Relaxed structures from a DFT study of B on Be's site next to a vacancy of Be in BeO (P63mc)

They can include metastable forms and reference structures, such as a clean host or a free molecule. Learned potentials proposed many of the starting structures, and made any amorphous part.

A periodic cell (BBe148O150, charge +1, net moment 2 μB), relaxed in DD-r2SCAN (33.8% exact exchange):
299
Lattice="13.3467 0 0 -6.6734 11.5586 0 0 0 12.998" pbc="T T T"
Be 0.001 1.543 0.003
Be 2.67 1.542 0.003
Be 5.338 1.54 0.003
Be 1.334 3.854 0.002
Be 4.002 3.853 0.004
Be -0.002 6.165 0.002
Be 2.665 6.165 0.005
Be 5.336 6.163 0.007
Be -4.008 8.478 0.003
Be -1.337 8.475 0.002
Be 1.331 8.476 0.003
Be 3.999 8.478 0.007
Be 6.675 8.48 0.008
Be -5.338 10.791 0.005
Be -2.668 10.789 0.003
Be -0.001 10.787 0.002
Be 2.667 10.786 0.004
Be 5.336 10.79 0.006
O 0 1.542 1.638
O 2.67 1.542 1.639
O 5.34 1.541 1.638
O 8.008 1.542 1.63
O 10.677 1.543 1.631
O -1.337 3.852 1.63
O 1.334 3.852 1.639
O 4.004 3.852 1.639
O 6.676 3.85 1.634
O 9.344 3.852 1.628
O -2.671 6.163 1.631
O -0.002 6.163 1.638
O 2.667 6.165 1.64
O 5.337 6.165 1.644
O 8.009 6.164 1.632
O -4.003 8.477 1.642
O -1.335 8.476 1.638
O 1.333 8.476 1.639
O 4.001 8.478 1.641
O 6.672 8.479 1.644
O -5.339 10.79 1.64
O -2.668 10.789 1.639
O 0 10.789 1.638
O 2.668 10.789 1.639
O 5.337 10.79 1.64
Be 1.335 0.772 2.167
Be 4.004 0.77 2.166
Be 6.674 0.77 2.164
Be 9.343 0.771 2.162
Be 12.012 0.772 2.164
Be -0.001 3.083 2.165
Be 2.669 3.082 2.167
Be 5.338 3.081 2.162
Be 8.009 3.08 2.155
Be 10.679 3.082 2.158
Be -1.336 5.393 2.162
Be 1.333 5.393 2.167
Be 4.001 5.393 2.165
Be 6.676 5.395 2.155
Be 9.343 5.396 2.153
Be -2.668 7.704 2.161
Be -0.001 7.705 2.166
Be 2.666 7.706 2.167
Be 5.335 7.708 2.163
Be 8.009 7.704 2.157
Be -4.003 10.019 2.164
Be -1.335 10.017 2.166
Be 1.333 10.017 2.167
Be 4.002 10.019 2.167
Be 6.673 10.021 2.165
O 1.335 0.771 3.806
O 4.006 0.771 3.806
O 6.676 0.771 3.805
O 9.343 0.771 3.804
O 12.011 0.771 3.805
O -0.001 3.083 3.806
O 2.671 3.082 3.807
O 5.341 3.082 3.804
O 8.009 3.078 3.794
O 10.68 3.08 3.797
O -1.336 5.391 3.805
O 1.334 5.393 3.806
O 4.003 5.393 3.805
O 6.678 5.393 3.808
O 9.344 5.393 3.797
O -2.668 7.702 3.803
O -0.001 7.704 3.805
O 2.668 7.705 3.806
O 5.336 7.707 3.802
O 8.009 7.702 3.808
O -4.003 10.019 3.804
O -1.334 10.016 3.806
O 1.334 10.017 3.806
O 4.003 10.018 3.806
O 6.673 10.02 3.805
Be 0.001 1.541 4.331
Be 2.67 1.541 4.332
Be 5.339 1.539 4.329
Be 8.009 1.538 4.325
Be 10.678 1.54 4.326
Be 6.676 3.844 4.31
Be 9.347 3.85 4.305
Be -1.334 3.852 4.329
Be 1.335 3.852 4.332
Be 4.004 3.852 4.33
Be -2.668 6.161 4.331
Be 0 6.163 4.331
Be 2.666 6.164 4.33
Be 5.332 6.168 4.313
Be 8.019 6.159 4.312
Be -3.995 8.48 4.314
Be -1.334 8.474 4.331
Be 1.333 8.475 4.331
Be 4 8.477 4.33
Be 6.667 8.481 4.314
Be -5.338 10.79 4.33
Be -2.667 10.789 4.33
Be 0 10.786 4.332
Be 2.668 10.786 4.329
Be 5.337 10.79 4.329
O 9.345 3.84 5.938
O 0 1.54 5.972
O 2.672 1.541 5.973
O 5.343 1.543 5.972
O 8.012 1.549 5.979
O 10.677 1.544 5.976
O -1.344 3.846 5.981
O 6.689 3.849 5.967
O 1.334 3.85 5.974
O 4.013 3.853 5.975
O -2.674 6.157 5.976
O -0.001 6.161 5.97
O 2.671 6.163 5.972
O 5.343 6.166 5.961
O 8.019 6.158 5.996
O -4.002 8.475 5.959
O -1.338 8.472 5.974
O 1.333 8.475 5.971
O 4.004 8.476 5.973
O 6.672 8.474 5.961
O -5.338 10.785 5.973
O -2.669 10.788 5.972
O 0 10.79 5.974
O 2.669 10.789 5.971
O 5.338 10.789 5.973
Be 6.682 5.397 6.398
Be 8.012 7.701 6.398
Be 1.337 0.771 6.499
Be 4.005 0.77 6.497
Be 6.675 0.77 6.496
Be 9.345 0.764 6.494
Be 12.014 0.772 6.496
Be 0 3.079 6.497
Be 2.671 3.081 6.498
Be 5.344 3.077 6.49
Be 8.033 3.087 6.459
Be 10.667 3.082 6.468
Be -1.331 5.394 6.503
Be 1.334 5.392 6.498
Be 4 5.394 6.491
Be 9.362 5.357 6.522
Be -2.669 7.696 6.495
Be -0.001 7.703 6.498
Be 2.665 7.705 6.498
Be 5.334 7.71 6.49
Be -4 10.02 6.492
Be -1.335 10.015 6.498
Be 1.333 10.015 6.498
Be 4.002 10.018 6.497
Be 6.671 10.024 6.491
O 1.335 0.77 8.138
O 4.012 0.774 8.137
O 6.691 0.789 8.139
O 9.345 0.763 8.138
O 12.002 0.784 8.138
O -0.015 3.08 8.137
O 2.678 3.083 8.138
O 5.377 3.089 8.138
O 9.45 5.191 8.126
O 6.51 5.308 8.081
O -1.317 5.389 8.14
O 1.339 5.391 8.137
O 4.011 5.397 8.138
O -2.685 7.677 8.136
O -0.001 7.703 8.136
O 2.666 7.705 8.138
O 5.332 7.711 8.142
O 7.999 7.904 8.08
O -4.001 10.012 8.138
O -1.335 10.014 8.138
O 1.333 10.017 8.137
O 4.002 10.02 8.138
O 6.668 10.02 8.138
O 8.124 3.143 8.168
O 10.588 3.1 8.174
Be 0.001 1.542 8.671
Be 2.672 1.542 8.669
Be 5.345 1.534 8.673
Be 8.034 1.513 8.681
Be 10.665 1.517 8.682
Be 6.706 3.802 8.723
Be -1.319 3.872 8.675
Be 1.336 3.853 8.667
Be 4.008 3.852 8.674
B 9.371 3.873 8.653
Be -2.682 6.125 8.674
Be 0.005 6.165 8.67
Be 2.656 6.167 8.672
Be 5.266 6.223 8.725
Be -3.927 8.498 8.717
Be -1.33 8.464 8.667
Be 1.328 8.475 8.669
Be 3.981 8.488 8.673
Be 6.589 8.517 8.724
Be -5.337 10.794 8.675
Be -2.659 10.794 8.671
Be 0.002 10.785 8.668
Be 2.665 10.777 8.67
Be 5.327 10.8 8.672
O 9.348 3.85 10.161
O 0 1.541 10.303
O 2.671 1.542 10.303
O 5.341 1.544 10.302
O 8.012 1.543 10.298
O 10.676 1.539 10.302
O -1.335 3.852 10.296
O 1.335 3.852 10.301
O 4.009 3.854 10.302
O 6.682 3.85 10.305
O -2.673 6.163 10.297
O -0.001 6.164 10.304
O 2.666 6.164 10.304
O 5.324 6.175 10.313
O -4 8.48 10.31
O -1.338 8.474 10.3
O 1.331 8.476 10.303
O 3.998 8.48 10.305
O 6.656 8.488 10.313
O -5.34 10.789 10.305
O -2.67 10.79 10.303
O -0.001 10.79 10.301
O 2.667 10.788 10.303
O 5.336 10.793 10.303
O 7.98 6.185 10.373
Be 1.337 0.772 10.837
Be 4.003 0.771 10.837
Be 6.669 0.766 10.837
Be 9.344 0.762 10.842
Be 12.017 0.769 10.839
Be 0.006 3.081 10.835
Be 2.669 3.082 10.835
Be 5.335 3.082 10.843
Be 7.999 3.075 10.825
Be 10.698 3.075 10.818
Be -1.339 5.4 10.835
Be 1.331 5.394 10.837
Be 3.997 5.393 10.847
Be 6.698 5.428 10.832
Be 9.297 5.454 10.783
Be -2.669 7.701 10.839
Be -0.002 7.704 10.836
Be 2.663 7.706 10.839
Be 7.998 7.679 10.83
Be -4.005 10.02 10.844
Be -1.336 10.015 10.835
Be 1.331 10.015 10.837
Be 4.001 10.019 10.84
Be 6.672 10.026 10.847
Be 5.33 7.713 10.858
O 8.018 3.088 12.444
O 10.669 3.087 12.441
O 9.345 5.383 12.447
O 1.335 0.773 12.47
O 4.005 0.772 12.469
O 6.675 0.773 12.466
O 9.342 0.77 12.467
O 12.01 0.774 12.469
O -0.002 3.083 12.467
O 2.669 3.083 12.469
O 5.34 3.082 12.469
O -1.335 5.394 12.465
O 1.333 5.393 12.47
O 3.999 5.393 12.474
O 6.66 5.391 12.481
O -2.671 7.704 12.469
O -0.002 7.706 12.469
O 2.667 7.706 12.471
O 5.335 7.708 12.48
O 8.005 7.72 12.483
O -4.004 10.022 12.473
O -1.335 10.017 12.468
O 1.333 10.018 12.47
O 4.002 10.019 12.471
O 6.671 10.024 12.475
Be 8.009 1.542 12.994
Be 10.676 1.543 12.994
Be -1.335 3.856 12.992
Be 6.672 3.859 12.994
Be 9.345 3.861 12.99
Be -2.674 6.16 12.988
Be 8.006 6.166 12.976

A periodic cell (BBe148O150, net moment 1 μB), relaxed in DD-r2SCAN (33.8% exact exchange):
299
Lattice="13.3467 0 0 -6.6734 11.5586 0 0 0 12.998" pbc="T T T"
O -0.002 1.542 1.638
O 2.667 1.535 1.641
O 5.338 1.544 1.635
O 8.004 1.542 1.636
O 10.674 1.543 1.637
O 3.994 3.842 1.644
O -1.338 3.854 1.637
O 1.33 3.852 1.639
O 6.672 3.865 1.606
O 9.341 3.853 1.632
O -2.673 6.167 1.636
O -0.01 6.167 1.64
O 2.652 6.167 1.646
O 7.997 6.159 1.606
O -4.007 8.475 1.635
O -1.339 8.478 1.638
O 1.329 8.479 1.64
O 3.993 8.489 1.646
O 6.677 8.489 1.645
O -5.336 10.792 1.641
O -2.67 10.788 1.637
O -0.004 10.789 1.638
O 2.661 10.795 1.64
O 5.336 10.791 1.639
O 5.327 6.171 1.832
Be 1.333 0.771 2.167
Be 4.002 0.77 2.164
Be 6.67 0.77 2.164
Be 9.34 0.772 2.165
Be 12.01 0.772 2.164
Be -0.002 3.082 2.164
Be 2.659 3.072 2.163
Be 5.332 3.084 2.153
Be 8.008 3.078 2.151
Be 10.677 3.082 2.163
Be 3.915 5.35 2.16
Be -1.338 5.395 2.165
Be 1.319 5.396 2.162
Be 6.741 5.354 2.163
Be 9.346 5.395 2.151
Be -2.671 7.708 2.164
Be -0.003 7.708 2.165
Be 2.663 7.709 2.163
Be 8.003 7.71 2.153
Be 5.332 7.804 2.16
Be -4.005 10.019 2.164
Be -1.337 10.018 2.165
Be 1.331 10.018 2.165
Be 3.994 10.029 2.162
Be 6.677 10.03 2.163
O 1.332 0.771 3.806
O 4.003 0.771 3.804
O 6.671 0.772 3.803
O 9.34 0.773 3.804
O 12.009 0.772 3.804
O -0.003 3.083 3.804
O 2.666 3.081 3.806
O 5.339 3.084 3.797
O 8.003 3.085 3.793
O 10.673 3.084 3.802
O -1.339 5.394 3.804
O 1.33 5.394 3.806
O 3.998 5.393 3.798
O 6.672 5.394 3.791
O 9.337 5.396 3.793
O -2.672 7.706 3.803
O -0.003 7.706 3.805
O 2.666 7.707 3.808
O 5.336 7.71 3.799
O 8.006 7.704 3.797
O -4.006 10.017 3.804
O -1.337 10.018 3.804
O 1.332 10.019 3.805
O 4.001 10.021 3.806
O 6.672 10.02 3.806
Be -0.003 1.542 4.333
Be 2.667 1.54 4.334
Be 5.337 1.54 4.329
Be 8.006 1.541 4.329
Be 10.676 1.542 4.332
Be 4.001 3.847 4.332
Be 6.67 3.845 4.327
Be -1.337 3.853 4.332
Be 1.331 3.853 4.334
Be 9.34 3.854 4.325
Be -2.671 6.166 4.329
Be -0.004 6.166 4.334
Be 2.659 6.169 4.336
Be 5.331 6.168 4.336
Be 8.013 6.171 4.327
Be -4.005 8.477 4.329
Be -1.336 8.477 4.332
Be 1.331 8.478 4.334
Be 3.994 8.482 4.336
Be 6.677 8.481 4.332
Be -5.34 10.79 4.334
Be -2.671 10.788 4.332
Be -0.002 10.788 4.332
Be 2.666 10.79 4.334
Be 5.336 10.79 4.334
O -0.002 1.541 5.971
O 2.669 1.541 5.971
O 5.338 1.544 5.969
O 8.006 1.544 5.969
O 10.676 1.542 5.97
O -1.337 3.853 5.97
O 1.334 3.853 5.971
O 4.005 3.855 5.971
O 6.672 3.853 5.962
O 9.339 3.854 5.967
O -2.673 6.163 5.969
O -0.001 6.164 5.972
O 2.671 6.163 5.973
O 5.337 6.165 5.963
O 8.007 6.165 5.962
O -4.007 8.475 5.969
O -1.337 8.476 5.97
O 1.334 8.476 5.971
O 4.006 8.475 5.973
O 6.672 8.474 5.971
O -5.34 10.787 5.971
O -2.671 10.788 5.97
O -0.001 10.789 5.97
O 2.668 10.788 5.972
O 5.337 10.788 5.971
Be 1.333 0.771 6.5
Be 4.003 0.771 6.499
Be 6.672 0.77 6.497
Be 9.342 0.77 6.499
Be 12.011 0.77 6.501
Be -0.001 3.082 6.501
Be 2.667 3.082 6.501
Be 5.337 3.082 6.497
Be 8.007 3.082 6.494
Be 10.677 3.082 6.497
Be -1.335 5.394 6.499
Be 1.334 5.394 6.504
Be 4.004 5.395 6.506
Be 6.671 5.395 6.48
Be 9.342 5.394 6.494
Be -2.67 7.706 6.497
Be 0 7.706 6.501
Be 2.668 7.706 6.504
Be 5.337 7.705 6.506
Be 8.007 7.707 6.497
Be -4.005 10.018 6.499
Be -1.336 10.017 6.499
Be 1.334 10.017 6.501
Be 4.004 10.017 6.504
Be 6.672 10.018 6.501
O 1.335 0.77 8.136
O 4.006 0.772 8.136
O 6.673 0.772 8.134
O 9.34 0.772 8.136
O 12.011 0.769 8.137
O 0 3.083 8.137
O 2.672 3.084 8.136
O 5.346 3.088 8.14
O 8.002 3.088 8.14
O 10.674 3.083 8.135
O -1.338 5.395 8.136
O 1.339 5.394 8.139
O 4.019 5.397 8.149
O 6.674 5.393 8.112
O 9.334 5.395 8.14
O -2.671 7.704 8.134
O 0 7.706 8.136
O 2.671 7.704 8.137
O 5.343 7.69 8.149
O 8.006 7.695 8.14
O -4.005 10.014 8.136
O -1.335 10.017 8.135
O 1.334 10.017 8.136
O 4.005 10.012 8.139
O 6.673 10.013 8.136
Be 6.673 3.869 8.639
Be 7.993 6.156 8.639
Be 0 1.541 8.668
Be 2.669 1.542 8.667
Be 5.341 1.543 8.664
Be 8.006 1.541 8.663
Be 10.677 1.539 8.666
Be -1.333 3.853 8.666
Be 1.337 3.854 8.671
Be 4.002 3.855 8.676
Be 9.345 3.851 8.663
Be -2.671 6.166 8.663
Be 0.003 6.165 8.668
Be 2.677 6.165 8.679
Be 5.357 6.153 8.673
Be -4.005 8.473 8.664
Be -1.334 8.476 8.665
Be 1.337 8.474 8.67
Be 4.007 8.468 8.679
Be 6.67 8.476 8.676
Be -5.34 10.787 8.667
Be -2.669 10.787 8.665
Be 0.001 10.787 8.665
Be 2.67 10.784 8.668
Be 5.338 10.785 8.671
O 0 1.541 10.302
O 2.671 1.538 10.299
O 10.676 1.541 10.301
O 5.348 1.558 10.3
O 7.999 1.559 10.299
O 4.006 3.844 10.299
O -1.336 3.854 10.301
O 1.336 3.853 10.303
O 9.344 3.851 10.302
O 6.678 3.961 10.315
O 7.916 6.105 10.315
O -2.689 6.163 10.299
O -0.001 6.165 10.3
O 2.692 6.164 10.301
O -4.014 8.458 10.3
O -1.338 8.474 10.301
O 1.336 8.475 10.302
O 4.015 8.456 10.301
O 6.681 8.477 10.299
O -5.336 10.787 10.299
O -2.669 10.787 10.3
O -0.001 10.791 10.301
O 2.667 10.788 10.3
O 5.339 10.785 10.303
O 5.467 6.09 10.362
Be 1.336 0.769 10.833
Be 4.003 0.773 10.832
Be 6.672 0.772 10.834
Be 9.343 0.768 10.832
Be 12.013 0.767 10.834
Be 0.003 3.083 10.834
Be 2.667 3.08 10.843
Be 5.311 3.09 10.845
Be 8.03 3.084 10.847
Be 10.686 3.077 10.834
Be -1.333 5.394 10.832
Be 1.345 5.397 10.842
Be 9.352 5.373 10.847
Be -2.672 7.705 10.834
Be 0.003 7.705 10.834
Be 2.681 7.699 10.844
Be 7.987 7.725 10.845
Be -4.007 10.016 10.832
Be -1.334 10.017 10.832
Be 1.336 10.014 10.834
Be 4.006 10.006 10.842
Be 6.673 10.019 10.843
Be 4.007 5.372 10.926
B 6.69 5.384 10.872
Be 5.358 7.713 10.926
O 6.806 5.317 12.284
O 1.335 0.77 12.468
O 4.006 0.768 12.466
O 6.671 0.768 12.467
O 9.338 0.773 12.466
O 12.01 0.775 12.468
O -0.005 3.081 12.468
O 2.653 3.054 12.471
O 5.34 3.079 12.459
O 8.018 3.062 12.463
O 10.679 3.081 12.467
O 3.891 5.322 12.461
O -1.339 5.396 12.466
O 1.304 5.395 12.469
O 9.365 5.394 12.463
O -2.669 7.708 12.467
O -0.005 7.709 12.469
O 2.664 7.708 12.47
O 8.011 7.706 12.459
O 5.344 7.838 12.461
O -4.001 10.016 12.466
O -1.336 10.017 12.467
O 1.329 10.019 12.469
O 3.988 10.042 12.469
O 6.689 10.045 12.471
Be -0.001 1.541 12.996
Be 2.665 1.538 12.997
Be 5.337 1.544 12.994
Be 8.008 1.534 12.995
Be 10.677 1.539 12.996
Be -1.333 3.854 12.996
Be 1.336 3.856 12.991
Be 3.991 3.882 12.986
Be 6.667 3.866 12.951
Be 9.346 3.85 12.993
Be 2.696 6.149 12.982
Be -2.664 6.168 12.995
Be -0.002 6.166 12.995
Be 7.993 6.163 12.951
Be -4.008 8.476 12.993
Be -1.334 8.478 12.996
Be 1.341 8.472 12.995
Be 4.03 8.459 12.982
Be 6.641 8.473 12.986
Be -5.338 10.792 12.997
Be -2.669 10.787 12.995
Be -0.001 10.786 12.996
Be 2.667 10.788 12.995
Be 5.336 10.785 12.991

A periodic cell (BBe148O150, charge -1), relaxed in DD-r2SCAN (33.8% exact exchange):
299
Lattice="13.3467 0 0 -6.6734 11.5586 0 0 0 12.998" pbc="T T T"
Be -0.001 1.541 -0.001
Be 2.665 1.541 0.003
Be 8.006 1.54 0.002
Be 10.675 1.539 0
Be 5.336 1.551 -0.001
Be -1.334 3.855 0
Be 9.34 3.854 0
Be -2.67 6.166 0.002
Be 0 6.165 0.001
Be -4.014 8.473 -0.001
Be -1.334 8.476 0.001
Be 1.347 8.469 -0.001
Be -5.341 10.791 0.003
Be -2.67 10.788 0
Be -0.001 10.787 0.001
Be 2.669 10.788 0.001
O -0.002 1.541 1.638
O 2.667 1.537 1.642
O 5.338 1.543 1.635
O 8.004 1.542 1.637
O 10.674 1.542 1.637
O 3.998 3.845 1.642
O -1.338 3.854 1.637
O 1.331 3.853 1.638
O 6.672 3.862 1.61
O 9.341 3.853 1.633
O -2.673 6.166 1.637
O -0.008 6.167 1.641
O 2.659 6.168 1.643
O 7.999 6.16 1.609
O -4.006 8.476 1.635
O -1.338 8.478 1.638
O 1.33 8.479 1.639
O 3.996 8.483 1.643
O 6.677 8.484 1.642
O -5.336 10.791 1.642
O -2.67 10.788 1.637
O -0.004 10.789 1.638
O 2.663 10.793 1.641
O 5.337 10.79 1.638
O 5.338 6.164 1.805
Be 5.334 3.102 2.15
Be 4.037 5.418 2.135
Be 6.628 5.42 2.147
Be 5.334 7.664 2.135
Be 7.988 7.699 2.15
Be 1.335 0.77 2.166
Be 4.003 0.775 2.164
Be 6.669 0.774 2.163
Be 9.339 0.77 2.165
Be 12.011 0.766 2.163
Be 0.002 3.085 2.163
Be 2.675 3.09 2.162
Be 7.994 3.094 2.151
Be 10.674 3.084 2.163
Be -1.337 5.397 2.165
Be 1.344 5.4 2.16
Be 9.325 5.399 2.151
Be -2.675 7.707 2.163
Be 0.002 7.706 2.164
Be 2.68 7.699 2.158
Be -4.009 10.016 2.164
Be -1.337 10.018 2.165
Be 1.335 10.015 2.164
Be 4.003 10.006 2.16
Be 6.669 10.008 2.161
O 1.333 0.771 3.807
O 4.003 0.77 3.805
O 6.672 0.771 3.804
O 9.34 0.772 3.805
O 12.01 0.773 3.805
O -0.003 3.082 3.805
O 2.664 3.078 3.808
O 5.34 3.083 3.801
O 8.007 3.08 3.797
O 10.675 3.083 3.804
O -1.338 5.394 3.805
O 1.326 5.393 3.808
O 3.981 5.382 3.833
O 6.693 5.382 3.829
O 9.344 5.395 3.797
O -2.671 7.706 3.804
O -0.003 7.707 3.805
O 2.666 7.707 3.81
O 5.337 7.73 3.833
O 8.007 7.703 3.801
O -4.005 10.017 3.805
O -1.337 10.018 3.804
O 1.332 10.019 3.806
O 4 10.024 3.808
O 6.674 10.023 3.808
Be -0.002 1.542 4.331
Be 2.667 1.543 4.33
Be 5.337 1.548 4.326
Be 8.006 1.544 4.327
Be 10.676 1.541 4.33
Be -1.336 3.853 4.33
Be 1.335 3.855 4.329
Be 4 3.86 4.329
Be 6.673 3.857 4.326
Be 9.338 3.855 4.323
Be -2.673 6.164 4.327
Be 0 6.164 4.33
Be 2.671 6.161 4.331
Be 5.333 6.167 4.286
Be 8.004 6.162 4.326
Be -4.011 8.473 4.326
Be -1.336 8.476 4.33
Be 1.338 8.474 4.33
Be 4.008 8.476 4.331
Be 6.665 8.475 4.329
Be -5.342 10.788 4.33
Be -2.672 10.789 4.33
Be -0.001 10.788 4.33
Be 2.669 10.787 4.33
Be 5.336 10.786 4.329
O -0.001 1.541 5.971
O 2.668 1.54 5.972
O 5.338 1.54 5.97
O 8.007 1.542 5.97
O 10.676 1.542 5.971
O 4.004 3.848 5.979
O 6.674 3.846 5.971
O -1.336 3.853 5.971
O 1.333 3.852 5.972
O 9.341 3.853 5.969
O -2.671 6.164 5.97
O -0.003 6.165 5.972
O 2.665 6.165 5.98
O 5.337 6.165 5.965
O 8.013 6.167 5.971
O -4.005 8.477 5.97
O -1.337 8.477 5.97
O 1.331 8.478 5.971
O 4.001 8.479 5.98
O 6.677 8.477 5.979
O -5.338 10.789 5.972
O -2.67 10.788 5.971
O -0.002 10.789 5.97
O 2.667 10.789 5.972
O 5.338 10.789 5.972
Be 1.334 0.77 6.499
Be 4.003 0.771 6.498
Be 6.672 0.771 6.496
Be 9.341 0.769 6.498
Be 12.011 0.769 6.499
Be 0.001 3.083 6.499
Be 2.669 3.083 6.499
Be 5.337 3.082 6.495
Be 8.006 3.083 6.494
Be 10.676 3.082 6.497
Be -1.335 5.395 6.498
Be 1.336 5.395 6.501
Be 4.009 5.397 6.494
Be 6.667 5.397 6.469
Be 9.341 5.395 6.494
Be -2.671 7.706 6.496
Be 0 7.706 6.499
Be 2.669 7.705 6.501
Be 5.337 7.699 6.494
Be 8.007 7.706 6.495
Be -4.006 10.017 6.498
Be -1.336 10.017 6.498
Be 1.334 10.016 6.499
Be 4.003 10.015 6.501
Be 6.672 10.016 6.499
O 1.334 0.77 8.136
O 4.006 0.772 8.137
O 6.673 0.771 8.135
O 9.34 0.773 8.137
O 12.011 0.771 8.137
O -0.001 3.083 8.138
O 2.669 3.082 8.135
O 5.347 3.085 8.14
O 8.004 3.087 8.141
O 10.675 3.083 8.136
O -1.338 5.394 8.137
O 1.335 5.393 8.138
O 4.018 5.397 8.146
O 6.675 5.392 8.11
O 9.336 5.394 8.141
O -2.67 7.704 8.135
O -0.001 7.706 8.136
O 2.667 7.706 8.134
O 5.343 7.691 8.146
O 8.009 7.696 8.14
O -4.005 10.014 8.137
O -1.335 10.017 8.136
O 1.333 10.018 8.136
O 4.004 10.016 8.138
O 6.673 10.017 8.135
Be 6.672 3.87 8.636
Be 7.992 6.156 8.636
Be 0 1.541 8.668
Be 2.668 1.543 8.668
Be 5.34 1.544 8.665
Be 8.005 1.542 8.665
Be 10.677 1.539 8.667
Be -1.334 3.853 8.667
Be 1.337 3.855 8.671
Be 4.002 3.855 8.67
Be 9.344 3.852 8.665
Be -2.672 6.165 8.665
Be 0.003 6.165 8.669
Be 2.676 6.166 8.672
Be 5.358 6.153 8.667
Be -4.006 8.473 8.665
Be -1.334 8.475 8.666
Be 1.338 8.474 8.67
Be 4.005 8.468 8.672
Be 6.67 8.476 8.67
Be -5.341 10.787 8.668
Be -2.67 10.788 8.666
Be 0.001 10.787 8.666
Be 2.67 10.785 8.669
Be 5.337 10.784 8.671
O -0.001 1.541 10.303
O 2.67 1.537 10.299
O 10.675 1.541 10.302
O 5.348 1.557 10.3
O 7.998 1.559 10.3
O 4.005 3.838 10.288
O -1.337 3.854 10.302
O 1.335 3.853 10.303
O 9.343 3.852 10.303
O 6.678 3.959 10.308
O 5.466 6.09 10.35
O 7.918 6.107 10.308
O -2.69 6.163 10.3
O -0.004 6.166 10.3
O 2.685 6.168 10.289
O -4.013 8.46 10.3
O -1.339 8.475 10.301
O 1.333 8.477 10.301
O 4.008 8.46 10.289
O 6.686 8.482 10.288
O -5.335 10.788 10.299
O -2.669 10.787 10.301
O -0.002 10.792 10.301
O 2.665 10.789 10.3
O 5.338 10.786 10.303
Be 1.336 0.769 10.836
Be 4.003 0.774 10.834
Be 6.671 0.774 10.837
Be 9.341 0.769 10.836
Be 12.012 0.766 10.837
Be 0.004 3.084 10.837
Be 2.669 3.082 10.846
Be 5.311 3.094 10.846
Be 10.683 3.078 10.837
Be -1.335 5.396 10.836
Be 1.347 5.399 10.846
Be -2.674 7.705 10.837
Be 0.003 7.706 10.836
Be 2.682 7.698 10.844
Be 7.984 7.724 10.846
Be -4.008 10.016 10.834
Be -1.335 10.017 10.834
Be 1.336 10.014 10.836
Be 4.005 10.003 10.846
Be 6.673 10.016 10.846
Be 8.025 3.087 10.852
Be 3.999 5.37 10.911
B 6.689 5.384 10.868
Be 9.346 5.376 10.851
Be 5.357 7.721 10.911
O 6.81 5.315 12.27
O 3.864 5.308 12.424
O 5.343 7.868 12.424
O 1.335 0.77 12.469
O 4.006 0.767 12.466
O 6.671 0.769 12.468
O 9.337 0.775 12.467
O 12.009 0.777 12.469
O 2.65 3.049 12.47
O -0.007 3.081 12.469
O 5.339 3.08 12.455
O 8.016 3.064 12.464
O 10.677 3.082 12.468
O -1.342 5.396 12.467
O 1.298 5.395 12.468
O 9.362 5.395 12.464
O -2.67 7.708 12.468
O -0.006 7.709 12.469
O 2.663 7.709 12.464
O 8.009 7.706 12.455
O -4.001 10.017 12.466
O -1.336 10.018 12.468
O 1.328 10.02 12.469
O 3.984 10.048 12.468
O 6.691 10.05 12.47
Be 1.339 3.859 12.993
Be 3.994 3.896 12.996
Be 6.656 3.882 12.968
Be 2.711 6.148 12.992
Be 7.973 6.164 12.968
Be 4.038 8.448 12.992
Be 6.631 8.462 12.996
Be 5.335 10.78 12.993
